Computed values

Sc2RuAl (space group Fm-3m) was studied in DFT (r2SCAN) (remark: without LO-TO splitting), where its highest phonon wavenumber at q = 0 (without LO–TO splitting) equals 326 cm-1. Within DFT-PBEsol, Mg2Rh2P (space group P4/mbm) (remark: without LO-TO splitting) is found to have a highest phonon wavenumber at q = 0 (without LO–TO splitting) of 410 cm-1.